When an InAs/Al0.75Ga0.25As0.4375Sb0.5625 heterostructure (substrate: InP(001)) is calculated with HSE06 + spin-orbit coupling, the barrier height for electrons going from the first layer to the second layer is 1.18 eV, the barrier height for holes going from the first layer to the second layer is -0.0143 eV, the calculated bandgap of the first layer is 0.319 eV and the calculated bandgap of the second layer is 1.49 eV.

When CaCo2O4 [P21/m, No. 11] (partner: Pd(001)) is calculated with r2SCAN+rVV10, the r2SCAN+rVV10 work of adhesion Wad with Pd(001) is 1.43 J/m2, the ratio of work of adhesion to work of cohesion for the interface with Pd(001) (DFT, r2SCAN+rVV10) is 0.34 and the r2SCAN+rVV10 interfacial energy with Pd(001) is 2.54 J/m2.